PBE0 run on zircon-type gadolinium arsenate finished: volume = 13.6 Å³/atom
r2SCAN+D3(BJ)+SOC run on trigonal TlGa4AlSb6 in P3m1, No. 156 finished: volume = 29.7 Å³/atom